formula & space group & method & remark & highest optical phonon frequency at Γ [1/cm] \\
\hline
RbNaAl₂Te₄ & I422 & r2SCAN+rVV10 & without LO-TO splitting & 344 \\
LiYSe₂ & R3̄m & r2SCAN+rVV10 & without LO-TO splitting & 274 \\